Computed values

VTe2, 2D sheet by DFT-LDA (remark: doubtful) → D(E) averaged from about 0.2 eV below to about 0.2 eV above E_F 0.853 states/eV per atom, largest atomic spin magnetic moment 0.064 μ_B
V2WMoS8 (Pmm2), +3% biaxial strain in the (010) plane by PBE+D3(BJ) → strain energy 21.37 meV/atom, ⟨σ_∥⟩ (tension positive) 6.728 GPa
SnSSe (P21/m) by PBE+D3(BJ) → volume per atom 24.2 Å³/atom
Fe2Te3O9 (P63/m) by PBE+U → magnetization M 0.00 μB/atom